Calculated properties

| Crystal | Symmetry | Case | Functional | Surface energy [J/m^2] | lab value |
|---|---|---|---|---|---|
| B2 AuY | Pm-3m, cubic | (1 0 0)-oriented surface, top layer half a plane of Au, then Y | r²SCAN | 1.25 | - |
| NaCaMn2(HPO4)2(PO4) | C2/c | (110) surface, ending in O over NaMnO | r2SCAN+U | 0.62 | - |
| CuLuO2 | R-3m, rhombohedral | (01-12)-oriented surface, top layer O, then LuCu | r²SCAN | 0.87 | - |
| Cs2Cr(SO4)2·6H2O | P2_1/c, monoclinic | (0 1 0)-oriented surface, top layer O, then H | r2SCAN+U | 0.29 | - |
| ilmenite-type O3SnZn | - | (10-17)-oriented surface, top layer O, then ZnO and SnO | r²SCAN | 0.87 | - |
| Bi5Sc6Te | C2/m, monoclinic | (0 1 0)-oriented surface, top layer Sc2Bi2, then Sc2BiTe | r2SCAN+rVV10 | 1.18 | - |
| Ba4In2Te2S5 | P4/mbm | (001) surface, ending in half a plane of Te over In | r2SCAN+rVV10 | 0.81 | - |
| TlGdTe2 | R-3m | (10-17) surface, ending in half a plane of Tl over Te | r2SCAN+rVV10 | 0.43 | - |
| CeCo3B2 | P6/mmm | (10-11) surface, ending in half a plane of Co over B | r²SCAN | 2.12 | - |
| Ag6F12Zr | R-3, rhombohedral | (10-11)-oriented surface, top layer F, then AgF | r²SCAN | 0.35 | - |
| cubic BaO3Ti | Pm-3m, cubic | (2 1 1)-oriented surface, top layer half a plane of O, then BaTiO | r²SCAN | 0.88 | - |
| CHgN2 | P2_1/c, monoclinic | (0 1 0)-oriented surface, top layer CN2, then Hg | r2SCAN+rVV10 | 0.56 | - |
| GaSb2Ti5 | I4/mcm, tetragonal | (1 0 1)-oriented surface, top layer Ti, then Sb | r²SCAN | 1.65 | - |
| SrAl2S4 | Cccm | (011) surface, ending in 2 S over Al | r²SCAN | 0.27 | - |
| C2H3CuN4S | P21/c | (101) surface, ending in H (out of NH) over H (out of NH), C (out of CHS), HS (out of CHS), N (out of NH), CuCN, N, N (out of NH) and NH | r2SCAN+rVV10 | 0.22 | - |
| V | Im-3m | (100) surface, ending in V over V | r²SCAN | 2.60 | V (bcc, Im-3m): mean surface energy = 2.5 J/m² |
| CsHO5Si2 | Pnma, orthorhombic | (0 1 1)-oriented surface, top layer half a plane of H, then O | r²SCAN | 0.34 | - |
| Sb16Se21S3 | P-1 | (1-11) surface, ending in 4 Se over 3 Se | r2SCAN+rVV10 | 0.27 | - |
| Co4Pt5 | I4/mmm | (301) surface, ending in Co4Pt5 over Co4Pt5 | r²SCAN | 1.76 | - |
| Ba3Fe2WO9 | P63mc | (10-10) surface, ending in BaO (out of Ba2FeWO2) over 2 O, BaFeWO (out of Ba2FeWO2) and 4 O | r2SCAN+U | 0.97 | - |
| MgRh6As4 | P-6m2 | (11-20) surface, ending in RhAs over Rh | r²SCAN | 1.49 | - |
| BaSrPd2P2 | P-3m1 | (10-10) surface, ending in half a plane of BaSr over PdP | r²SCAN | 1.08 | - |
| Ba2NbN3 | C2/c | (001) surface, ending in N over Ba | r²SCAN | 0.73 | - |
| B2Ho | P6/mmm, hexagonal | (10-10)-oriented surface, top layer half a plane of Ho, then B | r²SCAN | 2.48 | - |